Simulation summary

Ba1 Bi1 O6 Sb1 (space group P312, No. 149) / r2SCAN+D3(BJ)-ATM / ε(0): 10
In1 Sb2 Sn1 (space group R-3m, No. 166) / DFT (r2SCAN) (remark: doubtful) / D(E) averaged from about 0.2 eV below to about 0.2 eV above E_F: 0.488 states/eV per atom
Al1 B4 Mo1 (space group P6/mmm, No. 191) / PET-OMat-S (machine-learned potential) / arithmetic mean of the Voigt and Reuss shear moduli: 140.7 GPa / VRH Young's modulus: 353.9 GPa / C11: 589.6 GPa / C12: 104.4 GPa / C13: 94.52 GPa / C33: 443.7 GPa
Ni1 Ta2 V1 (space group P4/mmm, No. 123) / hybrid DFT (HSE06) / D(E) averaged from about 0.2 eV below to about 0.2 eV above E_F: 0.739 states/eV per atom / average Fermi velocity: 4.213 10⁵ m/s / arithmetic mean of the Voigt and Reuss shear moduli: 60.85 GPa / VRH Young's modulus: 166.8 GPa / C11: 311.7 GPa / C12: 206.1 GPa
Ba1 Pt3 (space group R-3m, No. 166) / DFT (LDA) (remark: doubtful: it includes the strain energy of another functional's geometry) / formation energy: -0.5 eV/atom
Ba1 Ir1 O6 Pd1 (space group P312, No. 149), under biaxial strain of -2.4% in the (0001) plane, other dimensions fixed / hybrid DFT (HSE06) / highest spin magnetic moment among all atomic sites: 1.320 μ_B / E(ε) − E(0): 16.12 meV atom⁻¹ / average in-plane stress (tensile positive): -7.493 GPa
ordered Ga0.75Al0.25P0.25As0.75 (space group R3m, No. 160), (11-20) biaxial strain, ε = -2.4% / r2SCAN+rVV10 / calculated band gap E_g: 1.2 eV
O4 Sb1 Sc1 (space group Cmmm, No. 65), (010) biaxial strain, ε = -2% / WC / E(ε) − E(0): 18.05 meV atom⁻¹ / average in-plane stress (tensile positive): -12.50 GPa
LuPdSi (space group P63/mmc) / DFT-PBEsol / atomic volume: 18 A^3/atom
D1a WNi4 / PBEsol+DMFT / largest local d moment surviving at long times in the paramagnet: 0.090 μ_B / largest instantaneous d-shell moment m_inst: 1.043 μ_B / ratio of the quasiparticle effective mass to the band mass: 1.375
ordered Ga0.8Al0.2N (space group I-4m2, No. 119) / PET-OMAD-S (machine-learned potential) / average lattice thermal conductivity at 300 K: 98.01 W/(m K) / κ_ph(300 K) perpendicular to the c axis: 113.3 W/(m K) / direction-averaged lattice contribution to the thermal conductivity at 300 K with every element isotopically pure: 107.9 W/(m K)
Ca1 Cl1 O2 Sb1 (space group P21/m, No. 11), (001) biaxial strain, ε = -2% / PET-MAD-S 1.6 (machine-learned potential) / E(ε) − E(0): 4.247 meV atom⁻¹ / average in-plane stress (tensile positive): -1.798 GPa
Ba3O2Se (space group P-3m1), on the lattice of Ba3O2S / B1WC / calculated min. direct gap: 2.689 eV
Al2 Mg1 Pd1 Pt2 Zr3 (space group Amm2, No. 38) / DFT-PBEsol / formation energy: -0.9 eV/atom
Cs1 K1 O3 Sn2 (space group C2, No. 5), using the CsKPb2O3 cell parameters / DFT (r2SCAN) / lowest optical phonon frequency at Γ (imaginary shown as negative): 36.62 cm⁻¹ / ⟨ε_∞⟩: 4.131 / orientationally averaged refractive index in the long-wavelength limit: 2.033
AlAg (space group Pmmn) / DFT (LDA) / D(E) averaged from about 0.4 eV below to about 0.4 eV above E_F: 0.242 states/eV per atom
LaYCu2Se4 (space group P-3m1) / SevenNet-0 (machine-learned potential) / C11: 50.68 GPa / C12: 24.90 GPa / C13: 36.33 GPa / C33: 133.3 GPa / C44: -8.33 GPa
Cu1 Nb2 Sn1 (space group P4/mmm, No. 123) / DFT-PBEsol (remark: without LO-TO splitting) / highest-frequency Γ mode without LO–TO splitting: 257 cm⁻¹
B4 C1 Cl6 O1 (space group R3m, No. 160) / r2SCAN+D3(BJ) (remark: doubtful: two programs disagree under rVV10) / min. C–1NN distance: 1.129 Å / distance from carbon to the furthest atom in its first coordination sphere: 1.129 Å
Pt2 Ru1 V1 (space group P4/mmm, No. 123) / AM05 / net magnetization: 0.1 Bohr magnetons per atom
Al2 In1 N3 (space group P-3m1, No. 164), -0.8% uniaxial strain parallel to [11-20] / DFT-PBEsol / atomic volume: 10 A^3/atom
CuNiGe3O8 (space group Cm) / PBEsol+SOC / highest spin magnetic moment among all atomic sites: 1.572 μ_B / maximum magnitude of the site-projected orbital moment: 0.201 μ_B
CuTl2PSe2 (space group I-4m2) / DFT (r2SCAN) / formation energy: -0.1 eV/atom
Mo2RhAl (space group P4/mmm) / PET-OMAD-S (machine-learned potential) (remark: without LO-TO splitting) / highest-frequency Γ mode without LO–TO splitting: 324 cm⁻¹